Computed values

According to r²SCAN, decohesion between adjacent (110) planes in VN (Fm-3m) (remark: this method missed its lab check; a lower magnetic state may have been missed; in r2SCAN the structure is unstable, or nearly so, even before it's strained; may depend on the slab's thickness; r2SCAN probably overstates the clean faces' magnetism; leaves out plastic flow and lattice trapping) has a Griffith K_Ic for the least tough crack-front direction of 1.16 MPa m^0.5 and a highest mode-I Griffith critical stress intensity K<sub>G</sub> among all crack-front directions of 1.21 MPa m^0.5. According to HISS, Ti-site Cu (Cu<sub>Ti</sub>) in antiferrodistortive SrTiO<sub>3</sub> (spin state with total moment 2 μB for defect charge -1 and 1 μB for defect charge -2) (remark: depends on the cell's size; may include a distortion of the host itself; this method missed its lab check) has an ε(-/2-) − E<sub>v</sub> of 1.39 eV and an E<sub>c</sub> − ε(-/2-) of 2.66 eV. At the harmonic transition-state theory on optB88-vdW//rev-vdW-DF2 level, the reaction C2* → 2 C* on Al-terminated D023-ZrAl3(110) (remark: the same calculation in rev-vdW-DF2 missed its lab check on barriers) shows a log10 k<sub>f</sub>(200 °C) in s⁻¹ of -3.0, a log10 k<sub>f</sub>(300 °C) in s⁻¹ of -0.2, a log10 k<sub>f</sub>(400 °C) in s⁻¹ of 1.7 and a common logarithm of the rate constant of the back reaction in s⁻¹ per site, at 300 °C and unit coverages of 1.2. At the ωB97M-V/SMD//B3LYP-D4 level, the aqueous-phase Si–O bond cleavage of Si(NH<sub>2</sub>)<sub>2</sub>(OH)–OSiH<sub>3</sub> (silicon oxynitride cluster) by OH⁻ in the presence of N(CH<sub>3</sub>)<sub>4</sub>⁺ (associative mechanism, 3 additional explicit waters, preformed etchant complex at 1 mol/L) (remark: this method missed its lab check) shows a gas-phase electronic energy component of the Gibbs free energy of activation at 25 °C of 68.9 kJ mol⁻¹, a continuum solvation term of the activation Gibbs energy ΔG‡ at 25 °C of -14.2 kJ mol⁻¹, a zero-point correction to the Gibbs free energy barrier at 25 °C of -7.7 kJ mol⁻¹, a finite-temperature enthalpy correction to the Gibbs free energy barrier (without ZPVE) at 25 °C of -0.2 kJ mol⁻¹ and a −TΔS contribution to ΔG‡ at 25 °C of 1.1 kJ mol⁻¹. At the ωB97M-V//r2SCAN+rVV10 level, Hf(NEtMe)4 adsorbed on bare rutile SnO2(110) (molecular adsorption, coverage 0.58 nm⁻²) (remark: not checked against measurements; partly dissociated, with a bond stretched by over 18%; depends on the slab's thickness; at best metastable, as a reacted form is lower in r2SCAN+rVV10) shows an adsorption energy, defined as E(adsorbate/surface) − E(surface) − E(free adsorbate) of -3.96 eV. According to ωB97X-D3(BJ), the gas-phase reaction of TaBr<sub>5</sub> with Al(N(CH<sub>3</sub>)<sub>2</sub>)3 giving Ta(N(CH<sub>3</sub>)<sub>2</sub>)Br<sub>4</sub> and Al(N(CH<sub>3</sub>)<sub>2</sub>)2Br by ligand exchange has a ΔS<sub>TS</sub> (298 K, 1 bar, singlet, step 2 of 2, vs. separated reactants) of -221.5 J/(mol K) and a zero-point correction to the barrier measured from the separated reactants for step 2 of 2 on the singlet pathway of 10.0 kJ mol⁻¹. At the r2SCAN ΔSCF on r2SCAN+rVV10 geometries level, a C atom (in C9H17HfN2; bonded to H, 2 C and Hf; one of 5 alike) of reacted HfCp(NMe2)3 (split into C9H17HfN2 (on Ge) and C2H6N (on Si)) on uncovered (100) face of Si<sub>0.5</sub>Ge<sub>0.5</sub>, reconstructed into asymmetric dimers with primitive (2×2) periodicity (at a coverage of 0.82/nm²) (remark: not checked against measurements; one random arrangement of the alloy; other products may be lower) shows a C 1s binding energy shift relative to C bonded to H, 2 C and Hf in gas-phase HfCp(NMe2)3 of -0.12 eV, an initial-state part of the C 1s shift (relative to C bonded to H, 2 C and Hf in gaseous HfCp(NMe2)3) of 1.38 eV and a final-state part of the C 1s core-level shift relative to C bonded to H, 2 C and Hf in gas-phase HfCp(NMe2)3 of -1.50 eV. At the RPBE ΔSCF on r2SCAN+rVV10 geometries level, an N atom (bonded to 2 C and Zr, and to Cu of the surface; one of 2 alike) of intact adsorbed Zr(NMe2)4 on adsorbate-free Cu(111) (at a coverage of 0.67/nm²) (remark: not checked against measurements) shows a N 1s BE shift (adsorbate-free surface WF added, ref. N bonded to 2 C and Zr in TDMAZ gas) of 0.07 eV. At the DD-r2SCAN level, P on Si's site next to vanadium (V, which isn't a vacancy) on Si's site in 4H-SiC (P63mc) (in its lowest form at each charge) (remark: not checked against measurements) shows a lowest of the three principal elastic dipole components, charge +1, Fermi level pinned to the VBM (positive = lattice dilation) of -4.3 eV, a middle of the three eigenvalues of the elastic dipole P, charge state q = +1, Fermi level pinned at the VBM, P > 0 for expansion of 2.7 eV and a largest principal elastic dipole component, q = +1, Fermi level referenced to and set at the VBM (positive sign for lattice dilation) of 6.7 eV. According to r²SCAN, Mn_Si at the CoSi<sub>2</sub>(111)/Ru(0001) coincidence interface (Si-terminated CoSi<sub>2</sub>) (replacing one Si atom 0.9 Å from the interface, one solute per 0.86 nm², 7:13 commensurate surface cells, twist angle 5.2°, in-plane strains of 2% and 2% in Ru) (remark: not checked against measurements; an idealized interface, with no sites tried inside the Ru) has a segregation energy relative to a substitutional site in bulk CoSi<sub>2</sub> (negative = favorable segregation) of 0.73 eV. According to r2SCAN+rVV10, an O atom (bonded to H and C, and to Hf of the surface) of intact adsorbed EtOH on hydroxylated monoclinic HfO2(-111), with 2.3 terminal OH, 2.3 bridging OH and 2.3 H2O per nm² (coverage 0.76 per nm²) has an O-H bond distance of 0.98 Å, an O-C bond distance of 1.44 Å, an oxygen–hafnium bond distance to the surface of 2.30 Å and a height relative to the topmost heavy atom of the surface before adsorption of 0.3 Å. At the rev-vdW-DF2 level, Sn_4 on β-Si<sub>3</sub>N<sub>4</sub>(10-10) (4.5 NH<sub>2</sub> nm⁻² and 4.5 NH nm⁻²) (lowest total energy among the structures sampled, no cluster-surface reaction) (remark: the same calculation in r2SCAN+rVV10 missed its lab check; may include a change of the surface itself) shows an energy gain per atom on clustering of isolated adatoms (positive if clustering is favorable) of 1.29 eV, a ΔE for detaching one adatom to infinite separation on the surface of 2.38 eV and a fragmentation energy into adsorbed clusters of 2 and 2 atoms of 2.07 eV.